Within MS0, monoclinic MgTl₂Cl₄ (space group C2/m) is found to have a directionally averaged hole effective mass (harmonic mean) of 1.174 m_0.

Within HSE, the (001) face of orthorhombic YIrSn (space group Pnma) (11.9-Å-thick slab) is found to have a theoretical bandgap of 0.0 eV.

The (001) face of orthorhombic CoNi₂ (space group Immm) (11.0-Å-thick slab) was studied in r²SCAN, where its net magnetization equals 1.1 μB per atom.

The (112̄0) face of hexagonal Zr₂Zn₂GaAl (space group P6̄m2) (8.5-Å-thick slab) was studied in HSE, where its theoretical bandgap equals 0.0 eV.

Ta2MoCrN4 (space group P-6m2) was studied in PET-OMat-S (machine-learned potential), where its G_H equals 183.7 GPa, its Young's modulus E in the Hill approximation equals 457.5 GPa, its elastic constant C11 equals 488.4 GPa, its elastic constant C12 equals 179.3 GPa, its elastic constant C13 equals 176.2 GPa and its elastic constant C33 equals 682.7 GPa.

A Sb-on-Si substitution (Sb_Si) in monoclinic Na₄MgSi₂Se₆ (space group C2) (1/4 substitution) was studied in r²SCAN, where its unit cell dimension a equals 7.683 Å, its cell length b equals 12.14 Å, its c-axis length equals 7.093 Å, its average bond length at the dopant site (4 nearest neighbors) equals 2.628 Å and its change in cell volume per atom equals 3.341 %.

rhombohedral EuCa₆ (space group R3̄) was studied in LDA (VWN), where its theoretical bandgap equals 0.0 eV.

Within PET-OMat-S+D3(BJ) (machine-learned potential), a neutral vacancy on the I sublattice (V_I) (site 3 of 4) in monoclinic zirconium tetraiodide (space group C2/c) (Zr-rich limit, 40-atom supercell) is found to have an E_form of 0.8 eV.